Computed values

According to r2SCAN, AlFeLa3S7 (P63, no. 173) has a net spin moment of 0.0 μ_B/atom.
At the r2SCAN level, Zn2MnBa2As2O2 (I4/mmm, no. 139) shows a net spin moment of 0.0 μ_B/atom.
At the r2SCAN level, Ca2CuO2Cl2 (I4/mmm) shows a net spin moment of 0.0 μ_B/atom.
According to r2SCAN+U, KFeCr2O8 (C2/m) has a net spin moment of 0.0 μ_B/atom.
According to r2SCAN+U, Mn2FeO5 (Cmcm) has a net spin moment of 0.2 μ_B/atom.
At the r2SCAN+U level, Mn3TeO8 (P1) shows a net spin moment of 0.0 μ_B/atom.
According to r2SCAN, FeSr2N2 (P-1, no. 2) has a net spin moment of 0.1 μ_B/atom.
According to r2SCAN, V2SnO6 (C2/m, no. 12) has a net spin moment of 0.2 μ_B/atom.
According to r2SCAN, Sr2Ru3O10 (P-1) has a net spin moment of 0.0 μ_B/atom.
According to r2SCAN, Fe2SrOS2 (Pmmn, no. 59) has a net spin moment of 0.0 μ_B/atom.
According to r2SCAN+U, UCr2O6 (P-31m, no. 162) has a net spin moment of 0.0 μ_B/atom.
According to r2SCAN, CuCaF5 (C2/c, no. 15) has a net spin moment of 0.0 μ_B/atom.
According to r2SCAN+U, GeV2O4F2 (Pnma, no. 62) has a net spin moment of 0.0 μ_B/atom.
At the r2SCAN level, Pt3CrO8 (P63mc) shows a net spin moment of 0.2 μ_B/atom.
According to r2SCAN+U, CuMnO3F (Imma) has a net spin moment of 0.0 μ_B/atom.
According to r2SCAN+U, FeMg2SbO6 (R3, no. 146) has a net spin moment of 0.0 μ_B/atom.